## the reaction CH2C(C)CH* → CH2C(C)C* + H* on Ru(10-15)
harmonic transition-state theory on RPBE//rev-vdW-DF2 results
log₁₀ of the forward rate constant k_f (s⁻¹) at 200 °C: 7.4
log₁₀ of the forward rate constant k_f (s⁻¹) at 300 °C: 8.5
log₁₀ of the forward rate constant k_f (s⁻¹) at 400 °C: 9.2
log10 of the backward rate constant in site⁻¹ s⁻¹ at 300 °C and unit coverages: 7.2

## elementary step BH₂N(CH₃)₂* + * → BHN(CH₃)₂* + H* on W(110)
harmonic transition-state theory on optB88-vdW//rev-vdW-DF2 results
remark: the same calculation in rev-vdW-DF2 missed its lab check on barriers
log₁₀ of the forward rate constant k_f (s⁻¹) at 200 °C: 9.8
log₁₀ of the forward rate constant k_f (s⁻¹) at 300 °C: 10.5
log₁₀ of the forward rate constant k_f (s⁻¹) at 400 °C: 11.1
log10 of the backward rate constant in site⁻¹ s⁻¹ at 300 °C and unit coverages: 9.2
log10 γ at 300 °C, γ = reaction probability per gas-surface collision: 0.0

## H transfer from NH₃* to iPr-amd* to form HiPr-amd* and NH₂* on Co(0001), HiPr-amd: N,N'-diisopropylacetamidine, iPr-amd: N,N'-diisopropylacetamidinate
harmonic transition-state theory on r2SCAN+rVV10//rev-vdW-DF2 results
remark: the same calculation in rev-vdW-DF2 missed its lab check on barriers
log10 of the forward rate constant in s⁻¹ at 200 °C, per site at unit coverages: 2.3
log10 of the forward rate constant in s⁻¹ at 300 °C, per site at unit coverages: 4.0
log10 of the forward rate constant in s⁻¹ at 400 °C, per site at unit coverages: 5.1
log10 of the backward rate constant in site⁻¹ s⁻¹ at 300 °C and unit coverages: 9.5

## reaction Al(CH3CH(CH2)CH3)2(Me-amd)* → Al(CH3CH(CH2)CH3)2* + Me-amd* on Al-terminated RuAl(100), Me-amd: N,N'-dimethylacetamidinate
harmonic transition-state theory on rev-vdW-DF2 results
remark: this method missed its lab check on barriers; no saddle was found on the path
log₁₀ of the forward rate constant k_f (s⁻¹) at 200 °C: 12.0
log₁₀ of the forward rate constant k_f (s⁻¹) at 300 °C: 12.4
log₁₀ of the forward rate constant k_f (s⁻¹) at 400 °C: 12.7
log10 of the backward rate constant in site⁻¹ s⁻¹ at 300 °C and unit coverages: 10.1
log10 γ at 300 °C, γ = reaction probability per gas-surface collision: 0.0

## the reaction CH3CH* → CH3C* + H* on Si-terminated C54-TiSi2(111)
harmonic transition-state theory on optB88-vdW//rev-vdW-DF2 results
remark: the same calculation in rev-vdW-DF2 missed its lab check on barriers
log₁₀ of the forward rate constant k_f (s⁻¹) at 200 °C: 7.6
log₁₀ of the forward rate constant k_f (s⁻¹) at 300 °C: 8.6
log₁₀ of the forward rate constant k_f (s⁻¹) at 400 °C: 9.3
log10 of the backward rate constant in site⁻¹ s⁻¹ at 300 °C and unit coverages: 8.5

## the reaction Ta((CH3)3CN)* → TaN* + CH3C(CH3)CH3* on N-terminated ε-TaN(10-11)
harmonic transition-state theory on rev-vdW-DF2 results
remark: this method missed its lab check on barriers; a lower path, on which other bonds change too, may exist; the barrier may be too low, as DFT didn't follow the whole path
log₁₀ of the forward rate constant k_f (s⁻¹) at 200 °C: 0.9
log₁₀ of the forward rate constant k_f (s⁻¹) at 300 °C: 3.1
log₁₀ of the forward rate constant k_f (s⁻¹) at 400 °C: 4.6
log10 of the backward rate constant in site⁻¹ s⁻¹ at 300 °C and unit coverages: -3.7

## dissociation step *CH₃C(N)NC(CH)O → *CH₃C(N)N + *CHCO on the (111) facet of Cu
harmonic transition-state theory on rev-vdW-DF2 results
remark: this method missed its lab check on barriers
log₁₀ of the forward rate constant k_f (s⁻¹) at 200 °C: 3.5
log₁₀ of the forward rate constant k_f (s⁻¹) at 300 °C: 5.3
log₁₀ of the forward rate constant k_f (s⁻¹) at 400 °C: 6.6
log10 of the backward rate constant in site⁻¹ s⁻¹ at 300 °C and unit coverages: 9.8

## the reaction Al(acac)Cl2* → AlCl2* + acac* on Al/Rh-terminated RhAl(110), acac: acetylacetonate
harmonic transition-state theory on optB88-vdW//rev-vdW-DF2 results
remark: the same calculation in rev-vdW-DF2 missed its lab check on barriers; DFT didn't follow the whole path
log₁₀ of the forward rate constant k_f (s⁻¹) at 200 °C: 1.1
log₁₀ of the forward rate constant k_f (s⁻¹) at 300 °C: 3.7
log₁₀ of the forward rate constant k_f (s⁻¹) at 400 °C: 5.6
log10 of the backward rate constant in site⁻¹ s⁻¹ at 300 °C and unit coverages: 8.5
log10 γ at 300 °C, γ = reaction probability per gas-surface collision: -2.4

## reaction of adsorbed NH₂ with adsorbed O to form adsorbed NH and adsorbed OH on the Si-terminated (112) surface of MoSi₂ in the tetragonal structure
harmonic transition-state theory on optB88-vdW//rev-vdW-DF2 results
remark: the same calculation in rev-vdW-DF2 missed its lab check on barriers; a much lower path may exist
log10 of the forward rate constant in s⁻¹ at 200 °C, per site at unit coverages: 0.8
log10 of the forward rate constant in s⁻¹ at 300 °C, per site at unit coverages: 2.7
log10 of the forward rate constant in s⁻¹ at 400 °C, per site at unit coverages: 4.1
log10 of the backward rate constant in site⁻¹ s⁻¹ at 300 °C and unit coverages: 3.2

## reaction Rh(EtCp)(CO)2* + O* → Rh(CO)2* + cyclo[C(CH2CH3)(O)CHCHCHCH]* on Rh(111)
harmonic transition-state theory on r2SCAN+rVV10//rev-vdW-DF2 results
remark: the same calculation in rev-vdW-DF2 missed its lab check on barriers; the saddle is only one stage's, and another may be higher; DFT didn't follow the whole path; the slab's lower magnetic state isn't used
log10 of the forward rate constant in s⁻¹ at 200 °C, per site at unit coverages: -5.4
log10 of the forward rate constant in s⁻¹ at 300 °C, per site at unit coverages: -2.5
log10 of the forward rate constant in s⁻¹ at 400 °C, per site at unit coverages: -0.4
log10 of the backward rate constant in site⁻¹ s⁻¹ at 300 °C and unit coverages: 0.1

## reaction N2H4* → 2 NH2* on Ir(111) precovered with 1.9 (MeCp) per nm², supercell area of 1.61 nm²
harmonic transition-state theory on rev-vdW-DF2 results
remark: this method missed its lab check on clean surfaces' barriers
log₁₀ of the forward rate constant k_f (s⁻¹) at 200 °C: 9.5
log₁₀ of the forward rate constant k_f (s⁻¹) at 300 °C: 10.0
log₁₀ of the forward rate constant k_f (s⁻¹) at 400 °C: 10.3
log10 of the backward rate constant in site⁻¹ s⁻¹ at 300 °C and unit coverages: 1.5

## the reaction NH2* → NH* + H* on Si-terminated TaSi2(10-12)
harmonic transition-state theory on RPBE//rev-vdW-DF2 results
remark: the surface itself rearranges
log₁₀ of the forward rate constant k_f (s⁻¹) at 200 °C: -0.5
log₁₀ of the forward rate constant k_f (s⁻¹) at 300 °C: 1.9
log₁₀ of the forward rate constant k_f (s⁻¹) at 400 °C: 3.6
log10 of the backward rate constant in site⁻¹ s⁻¹ at 300 °C and unit coverages: 0.2

## elementary step cyclo[CH(SiI)CHCHCHCH]* → cyclo[CH(Si)CHCHCHCH]* + I* on the Ni/Si-terminated NiSi(111) surface
harmonic transition-state theory on RPBE//rev-vdW-DF2 results
remark: the surface itself rearranges
log₁₀ of the forward rate constant k_f (s⁻¹) at 200 °C: 9.5
log₁₀ of the forward rate constant k_f (s⁻¹) at 300 °C: 10.0
log₁₀ of the forward rate constant k_f (s⁻¹) at 400 °C: 10.4
log10 of the backward rate constant in site⁻¹ s⁻¹ at 300 °C and unit coverages: 3.0

## *MoCl₅ → *MoCl₄ + *Cl on CH₃*-precovered Mo(110), 3.6 CH₃* nm⁻², supercell area of 1.12 nm²
harmonic transition-state theory on rev-vdW-DF2 results
remark: this method missed its lab check on clean surfaces' barriers; a bond is so stretched that an adsorbate may be little more than its pieces; an adsorbed state may be short-lived; it may split as it lands; the saddle has no imaginary mode on a rigid slab; the layer rearranges into a higher form than its reference, and a lower one may exist; may be too fast, as any rise to the separated fragments isn't counted
log₁₀ of the forward rate constant k_f (s⁻¹) at 200 °C: 9.5
log₁₀ of the forward rate constant k_f (s⁻¹) at 300 °C: 10.0
log₁₀ of the forward rate constant k_f (s⁻¹) at 400 °C: 10.4

## elementary step CH₂OH* → HCHO* + H* at the Al/Ir-terminated (110) surface of IrAl
harmonic transition-state theory on r2SCAN+rVV10//rev-vdW-DF2 results
remark: the same calculation in rev-vdW-DF2 missed its lab check on barriers
log₁₀ of the forward rate constant k_f (s⁻¹) at 200 °C: 9.1
log₁₀ of the forward rate constant k_f (s⁻¹) at 300 °C: 9.7
log₁₀ of the forward rate constant k_f (s⁻¹) at 400 °C: 10.2
log10 of the backward rate constant in site⁻¹ s⁻¹ at 300 °C and unit coverages: 4.8

## the reaction CH3O* → HCHO* + H* on Si-terminated HfSi(210) (axes b < c < a)
harmonic transition-state theory on r2SCAN+rVV10//rev-vdW-DF2 results
remark: the same calculation in rev-vdW-DF2 missed its lab check on barriers
log₁₀ of the forward rate constant k_f (s⁻¹) at 200 °C: -2.3
log₁₀ of the forward rate constant k_f (s⁻¹) at 300 °C: 0.1
log₁₀ of the forward rate constant k_f (s⁻¹) at 400 °C: 1.8
log10 of the backward rate constant in site⁻¹ s⁻¹ at 300 °C and unit coverages: 5.2

## step in which adsorbed HfCl₄ and adsorbed H react to give adsorbed HfCl₃ and adsorbed HCl on Hf/N-terminated HfN(100)
harmonic transition-state theory on RPBE//rev-vdW-DF2 results
remark: the program warned about an electronic state; freeing the products takes more than this barrier; probably too high; only an estimate, as no saddle converged; a reactant or product has no intact minimum
log10 of the forward rate constant in s⁻¹ at 200 °C, per site at unit coverages: -16.6
log10 of the forward rate constant in s⁻¹ at 300 °C, per site at unit coverages: -11.1
log10 of the forward rate constant in s⁻¹ at 400 °C, per site at unit coverages: -7.2

## surface step NbCl₂* + H* ⟶ NbCl* + HCl* on NbSi₂(101̄2) terminated by Si
harmonic transition-state theory on r2SCAN+rVV10//rev-vdW-DF2 results
remark: the same calculation in rev-vdW-DF2 missed its lab check on barriers; the surface itself rearranges
log10 of the forward rate constant in s⁻¹ at 200 °C, per site at unit coverages: -3.0
log10 of the forward rate constant in s⁻¹ at 300 °C, per site at unit coverages: 0.1
log10 of the forward rate constant in s⁻¹ at 400 °C, per site at unit coverages: 2.2

## Ti(HF)(NH)F* → Ti(NH)F* + HF* on N/Ti-terminated TiN(100)
harmonic transition-state theory on rev-vdW-DF2 results
remark: this method missed its lab check on barriers; freeing the products takes more than this barrier; a reactant or product has no intact minimum
log₁₀ of the forward rate constant k_f (s⁻¹) at 200 °C: 10.7
log₁₀ of the forward rate constant k_f (s⁻¹) at 300 °C: 11.1
log₁₀ of the forward rate constant k_f (s⁻¹) at 400 °C: 11.4

## the reaction Ni(cyclo[CCHCHCHCH])(Cp)* → Ni(Cp)* + cyclo[CCHCHCHCH]* on Si-terminated NiSi2(111)
harmonic transition-state theory on RPBE//rev-vdW-DF2 results
log₁₀ of the forward rate constant k_f (s⁻¹) at 200 °C: 7.1
log₁₀ of the forward rate constant k_f (s⁻¹) at 300 °C: 8.0
log₁₀ of the forward rate constant k_f (s⁻¹) at 400 °C: 8.6
log10 of the backward rate constant in site⁻¹ s⁻¹ at 300 °C and unit coverages: 3.5

## H₂* + Cl* → HCl* + H* step on the Si-terminated (111) facet of CoSi₂
harmonic transition-state theory on optB88-vdW//rev-vdW-DF2 results
remark: the same calculation in rev-vdW-DF2 missed its lab check on barriers
log10 of the forward rate constant in s⁻¹ at 200 °C, per site at unit coverages: -1.8
log10 of the forward rate constant in s⁻¹ at 300 °C, per site at unit coverages: 0.1
log10 of the forward rate constant in s⁻¹ at 400 °C, per site at unit coverages: 1.5
log10 of the backward rate constant in site⁻¹ s⁻¹ at 300 °C and unit coverages: 6.2

## H loss from adsorbed Mo(NH₃)F to give Mo(NH₂)F* and H* on β-Mo₂N(001) with Mo/N termination
harmonic transition-state theory on r2SCAN+rVV10//rev-vdW-DF2 results
remark: the same calculation in rev-vdW-DF2 missed its lab check on barriers
log₁₀ of the forward rate constant k_f (s⁻¹) at 200 °C: 5.6
log₁₀ of the forward rate constant k_f (s⁻¹) at 300 °C: 6.6
log₁₀ of the forward rate constant k_f (s⁻¹) at 400 °C: 7.4
log10 of the backward rate constant in site⁻¹ s⁻¹ at 300 °C and unit coverages: -3.1

## CHC(ads) → C2(ads) + H(ads) on Al-terminated Al₃Ta(110)
harmonic transition-state theory on optB88-vdW//rev-vdW-DF2 results
remark: the same calculation in rev-vdW-DF2 missed its lab check on barriers
log₁₀ of the forward rate constant k_f (s⁻¹) at 200 °C: 4.7
log₁₀ of the forward rate constant k_f (s⁻¹) at 300 °C: 6.2
log₁₀ of the forward rate constant k_f (s⁻¹) at 400 °C: 7.3
log10 of the backward rate constant in site⁻¹ s⁻¹ at 300 °C and unit coverages: 11.3

## scission of SiH₂F* into SiHF* and H* on the (011) face of PtSi terminated by Si (axes b < a < c)
harmonic transition-state theory on RPBE//rev-vdW-DF2 results
log₁₀ of the forward rate constant k_f (s⁻¹) at 200 °C: 5.4
log₁₀ of the forward rate constant k_f (s⁻¹) at 300 °C: 6.5
log₁₀ of the forward rate constant k_f (s⁻¹) at 400 °C: 7.3
log10 of the backward rate constant in site⁻¹ s⁻¹ at 300 °C and unit coverages: 5.2

## reaction Sc(acac)2* + H* → Sc(acac)* + Hacac* on Al/Sc-terminated Al3Sc(111), Hacac: acetylacetone (enol), acac: acetylacetonate
harmonic transition-state theory on optB88-vdW//rev-vdW-DF2 results
remark: the same calculation in rev-vdW-DF2 missed its lab check on barriers; the saddle is only one stage's, and another may be higher; the barrier may be too low, as DFT didn't follow the whole path; DFT didn't follow the whole path; the saddle is mainly another motion than the bond's breaking
log10 of the forward rate constant in s⁻¹ at 200 °C, per site at unit coverages: -17.3
log10 of the forward rate constant in s⁻¹ at 300 °C, per site at unit coverages: -11.8
log10 of the forward rate constant in s⁻¹ at 400 °C, per site at unit coverages: -7.9
log10 of the backward rate constant in site⁻¹ s⁻¹ at 300 °C and unit coverages: 4.8

## scission of SiCl₂F* into SiCl₂* and F* on the (011) face of IrSi terminated by Si (axes b < a < c)
harmonic transition-state theory on rev-vdW-DF2 results
remark: this method missed its lab check on barriers
log₁₀ of the forward rate constant k_f (s⁻¹) at 200 °C: 9.2
log₁₀ of the forward rate constant k_f (s⁻¹) at 300 °C: 9.7
log₁₀ of the forward rate constant k_f (s⁻¹) at 400 °C: 10.1
log10 of the backward rate constant in site⁻¹ s⁻¹ at 300 °C and unit coverages: 5.2